{"compound": "Zr3RhAu2Al3", "space_group": "#189", "method": "r²SCAN", "R at λ = 450 nm [%]": 52, "R at λ = 550 nm [%]": 48, "R at λ = 633 nm [%]": 51, "R at λ = 650 nm [%]": 52}
{"compound": "RhZnSn", "space_group": "P4/nmm", "method": "r²SCAN", "R at λ = 450 nm [%]": 39, "R at λ = 550 nm [%]": 32, "R at λ = 633 nm [%]": 45, "R at λ = 650 nm [%]": 50}
{"compound": "Mg8Sn2Si", "space_group": "#12", "method": "r²SCAN", "R at λ = 450 nm [%]": 68, "R at λ = 550 nm [%]": 61, "R at λ = 633 nm [%]": 58, "R at λ = 650 nm [%]": 58}
{"compound": "Sb3AsTe3", "space_group": "#166", "method": "r²SCAN+rVV10", "R at λ = 450 nm [%]": 75, "R at λ = 550 nm [%]": 72, "R at λ = 633 nm [%]": 71, "R at λ = 650 nm [%]": 70}
{"compound": "Nb2Mo4Si5", "space_group": "Ibam", "method": "r²SCAN", "R at λ = 450 nm [%]": 49, "R at λ = 550 nm [%]": 51, "R at λ = 633 nm [%]": 52, "R at λ = 650 nm [%]": 52}
{"compound": "MoCr5Si2", "space_group": "#115", "method": "r²SCAN", "R at λ = 450 nm [%]": 59, "R at λ = 550 nm [%]": 59, "R at λ = 633 nm [%]": 61, "R at λ = 650 nm [%]": 61}
{"compound": "PdZr6Cl15", "space_group": "Im-3m", "method": "r²SCAN+rVV10", "R at λ = 450 nm [%]": 24, "R at λ = 550 nm [%]": 16, "R at λ = 633 nm [%]": 14, "R at λ = 650 nm [%]": 16}
{"compound": "Zr3NiPtAuAl3", "space_group": "P-6", "method": "r²SCAN", "R at λ = 450 nm [%]": 51, "R at λ = 550 nm [%]": 54, "R at λ = 633 nm [%]": 55, "R at λ = 650 nm [%]": 55}
{"compound": "PaFe3B", "space_group": "Pm-3m", "method": "r²SCAN", "R at λ = 450 nm [%]": 55, "R at λ = 550 nm [%]": 51, "R at λ = 633 nm [%]": 52, "R at λ = 650 nm [%]": 53}
{"compound": "MnNi2", "space_group": "Cmcm", "method": "r²SCAN", "R at λ = 450 nm [%]": 53, "R at λ = 550 nm [%]": 56, "R at λ = 633 nm [%]": 58, "R at λ = 650 nm [%]": 58}
{"compound": "In6Ga3Sn", "space_group": "#155", "method": "r²SCAN", "R at λ = 450 nm [%]": 86, "R at λ = 550 nm [%]": 83, "R at λ = 633 nm [%]": 84, "R at λ = 650 nm [%]": 84}
{"compound": "LaYIr2Ga2", "space_group": "#164", "method": "r²SCAN", "R at λ = 450 nm [%]": 51, "R at λ = 550 nm [%]": 57, "R at λ = 633 nm [%]": 54, "R at λ = 650 nm [%]": 53}
{"compound": "Zr2AgC", "space_group": "#166", "method": "r²SCAN", "R at λ = 450 nm [%]": 38, "R at λ = 550 nm [%]": 32, "R at λ = 633 nm [%]": 48, "R at λ = 650 nm [%]": 51}
{"compound": "CrPtZn2", "space_group": "#225", "method": "r²SCAN", "R at λ = 450 nm [%]": 50, "R at λ = 550 nm [%]": 51, "R at λ = 633 nm [%]": 55, "R at λ = 650 nm [%]": 57}
{"compound": "LaNi2Si2", "space_group": "#129", "method": "r²SCAN", "R at λ = 450 nm [%]": 40, "R at λ = 550 nm [%]": 44, "R at λ = 633 nm [%]": 45, "R at λ = 650 nm [%]": 46}
{"compound": "Sr3Pd2Bi3", "space_group": "#63", "method": "r²SCAN+rVV10", "R at λ = 450 nm [%]": 43, "R at λ = 550 nm [%]": 39, "R at λ = 633 nm [%]": 41, "R at λ = 650 nm [%]": 42}
{"compound": "HfZnAl", "space_group": "P63/mmc", "method": "r²SCAN", "R at λ = 450 nm [%]": 44, "R at λ = 550 nm [%]": 47, "R at λ = 633 nm [%]": 50, "R at λ = 650 nm [%]": 50}
{"compound": "Ni3GeS", "space_group": "Pmc21", "method": "r²SCAN", "R at λ = 450 nm [%]": 52, "R at λ = 550 nm [%]": 54, "R at λ = 633 nm [%]": 54, "R at λ = 650 nm [%]": 54}
{"compound": "Ta2MoB6", "space_group": "P6/mmm", "method": "r²SCAN", "R at λ = 450 nm [%]": 67, "R at λ = 550 nm [%]": 67, "R at λ = 633 nm [%]": 70, "R at λ = 650 nm [%]": 71}
{"compound": "In5Ga5Sn", "space_group": "#187", "method": "r²SCAN", "R at λ = 450 nm [%]": 88, "R at λ = 550 nm [%]": 88, "R at λ = 633 nm [%]": 87, "R at λ = 650 nm [%]": 87}
{"compound": "TbPdSn", "space_group": "#62", "method": "r²SCAN", "R at λ = 450 nm [%]": 38, "R at λ = 550 nm [%]": 42, "R at λ = 633 nm [%]": 48, "R at λ = 650 nm [%]": 49}
{"compound": "CrB-type ZrPd", "method": "r²SCAN", "R at λ = 450 nm [%]": 45, "R at λ = 550 nm [%]": 51, "R at λ = 633 nm [%]": 56, "R at λ = 650 nm [%]": 56}
{"compound": "PtCu4Au3", "space_group": "#139", "method": "r²SCAN", "R at λ = 450 nm [%]": 54, "R at λ = 550 nm [%]": 63, "R at λ = 633 nm [%]": 67, "R at λ = 650 nm [%]": 68}
{"compound": "MgTi2Ir2", "space_group": "#127", "method": "r²SCAN", "R at λ = 450 nm [%]": 48, "R at λ = 550 nm [%]": 52, "R at λ = 633 nm [%]": 51, "R at λ = 650 nm [%]": 51}